## BaPdSn3 (space group I4mm), neutral Sn vacancy (8-fold site), 25-atom cell
HSE06 results
density of states within about 0.4 eV of the Fermi level: 0.339 states/eV per atom